DFT results

amorphous InGaZnO$_{4}$ (a-InGaZnO$_{4}$), O atom (neighbours Ga at 1.84 Å (which has 4 O), Zn at 2.03 Å (4 O), Ga at 2.11 Å (6 O), Zn at 2.26 Å (5 O); 2.31 Å from the defect) at interstitial H (charge 0; as H on metal; nearest metals Zn at 1.8 Å, Ga at 2.5 Å, Ga at 2.6 Å, Ga at 2.8 Å and Zn at 2.9 Å)
functional: r²SCAN
remark: a learned potential made the glass; the structure isn't a minimum in HSE06; this form is never the stable one in HSE06
isotropic hyperfine interaction constant of the ¹⁷O nucleus: -33.7 MHz
smallest-magnitude principal component of the oxygen-17 hyperfine interaction: -11.2 MHz
¹⁷O hyperfine coupling A$_{yy}$ (intermediate-magnitude principal value): -11.5 MHz
¹⁷O hyperfine coupling A$_{zz}$ (largest-magnitude principal value): -78.5 MHz

Mo3Al (space group Pm-3n), (210) surface, outer planes as cut: Mo/Al/Mo/AlMo4 at depths of 0.0/0.6/1.1/1.7 Å
functional: optB88-vdW//rev-vdW-DF2
remark: not checked against measurements
work function Φ: 4.2 eV

Cu interstitial in a-HfAl$_{2}$O$_{5}$, E$_{F}$ at midgap
functional: DD-PBE0 on r2SCAN geometries
remark: not checked against measurements; a learned potential made the glass
q of the most stable charge state: 1 e

an O vacancy in amorphous In-Ga-Zn oxide (In:Ga:Zn = 1:4:1), 174-atom sample no. 4
functional: r2SCAN + transition-state theory
remark: a learned potential made the glass; not checked against measurements
activation energy of the defect's diffusivity at charge +2, 100 to 400 °C: 0.88 eV
log10 of the diffusion pre-exponential factor D$_{0}$ in cm²/s, charge state +2, 100 to 400 °C: -1.3

gaseous MgEt(NH2)⁺, doublet, cation of: amido(ethyl)magnesium
functional: ωB97X-D3(BJ)
zero-point energy: 2.339 eV

5-layer stack of BN in Ab Bc Ab Ba Ac stacking, site order: bottom to top, uppercase = anion
functional: optB86b-vdW
remark: not checked against measurements
valence band edge referenced to the upper vacuum level: -5.868 eV
conduction band minimum relative to the top vacuum level: -1.578 eV

gaseous MoH(CO)5⁺, singlet, cation of: pentacarbonylhydridomolybdenum
functional: ωB97X-D3(BJ)
zero-point energy: 1.344 eV

reaction 13/3 Al(C2H5)3(g) + TiBr4(g) → Al3Ti(s) + 4/3 AlBr3(g) + 13 C2H4(g) + 13/2 H2(g)
functional: ωB97M(2) with measured sublimation enthalpies and rev-vdW-DF2's formation energy of the solid
remark: the same calculation in ωB97M-V missed its lab check
Δ$_{r}$H(298 K): 9.45 eV

monoclinic Ga$_{2}$O$_{3}$, F$_{\mathrm{O}}$-H$_{\mathrm{i}}$, defect charge 0, O site with CN = 3, C1 point symmetry
functional: RPBE at r2SCAN's lattice
defect bond length d_H-Ga (shortest): 1.615 angstrom
defect bond length d_F-Ga (shortest): 1.970 angstrom

substitutional Sb at the Sc site 4.9 Å below the Al/Sc-terminated Al$_{3}$Sc(111) surface
functional: BEEF-vdW on rescaled rev-vdW-DF2 geometries
remark: the same calculation in rev-vdW-DF2 missed its lab check on pure metals
E$_{subst}$ for Sb replacing Sc, with μ(Sb) = E(SbH$_{3}$, gas) − (3/2)E(H$_{2}$, gas) and μ(Sc) = E(solid Sc) per atom: 2.47 eV

(0001)-oriented β-Si$_{3}$N$_{4}$ covered by OH and NH species at respective areal densities of 6.0 and 6.0 per nm², etch step (*N)2(*NH)SiF + H2O(g) → (*N)2SiF(OH)···*NH2 (H2O adding across the Si-N back bond (to *NH)), 1.50 nm² surface cell
functional: HSE06-D3(BJ)//r2SCAN+rVV10 with a CCSD(T) cluster correction
remark: r2SCAN+rVV10 missed its lab check on barriers; the surface is metastable, as it has a lower form
barrier height ΔE‡ above the adsorbed pre-reaction complex: 2.05 eV
relative TS energy (separated reactants = 0): 1.52 eV
reverse barrier: 0.82 eV

gas-phase reaction SiHF3 → SiF3 + H
functional: CCSD(T)//PBE0-D3(BJ)
bond dissociation enthalpy (BDE) at 298 K: 422.7 kJ/mol

gaseous TiCl3(OPh)⁺, doublet, cation of: trichloro(phenoxo)titanium
functional: ωB97X-D3(BJ)
shortest central atom–ligand distance d(Ti–Cl): 2.131 angstrom
center-to-ligand d$_{max}$(Ti–Cl): 2.142 angstrom
distance between Ti and O: 1.874 angstrom
θ$_{min}$(Cl–Ti–Cl): 111 degrees
widest angle at titanium between two Ti–Cl bonds: 112 degrees
smallest angle between Ti–Cl and Ti–O bonds at the same Ti atom: 107 degrees

Cu$_{2}$O(100) slab with 5.6 bridge-bonded OH per nm² (native Cu oxide model), reaction C4H12NSi* + H2O → C4H13NOSi + H* at a full inhibitor layer of bis(dimethylamino)dimethylsilane (bound by SiMe2(NMe2)2 + H* → SiC4H12N* + C2H7N; 1.4 per nm²), 1.43 nm² supercell
functional: r2SCAN+rVV10
Bader partial charge on the reacting Si atom in the transition-state structure: 3.09 e
Bader partial charge on the reacting H atom in the transition-state structure: 0.62 e

clean GaAs(110) surface after uptake of 17.7 Cl atoms/nm², 1.35 nm² surface cell
functional: rev-vdW-DF2//r2SCAN+rVV10
remark: a rebuilt layer, which a real surface needn't reach; r2SCAN+rVV10 missed its lab check on level shifts
vacuum potential energy step change from the unmodified surface, relative to the deep-slab potential: 1.27 eV

adsorbate-free Rh(111), Co atom (in C10H10Co2O4; bonded to 4 C, and to 3 Rh of the surface) of reacted dicobalt hexacarbonyl tert-butylacetylene (split into C10H10Co2O4 (on Rh) and 2 × CO (on Rh)), adsorption density 1.01 nm⁻²
functional: r2SCAN ΔSCF on r2SCAN+rVV10 geometries
remark: its lab check passed, but had no case like this; its calibration, in a metal, may not carry over; other products may be lower; less sure for a transition metal in a compound
Co 2p3/2 core-level binding energy (CLBE, Fermi-level reference, aligned to one measured peak): 778.79 eV